First-principles data

GGA-PBEsol gives a single cobalt adatom at the B-type step edge, with its triangular microfacet, on ruthenium (0001) a closest Ru contact distance at the base of the step of 2.38 Å, a Bader charge at the step's foot of 0.12 e and a magnitude of the Hirshfeld-partitioned spin moment at the step foot of 1.77 μB.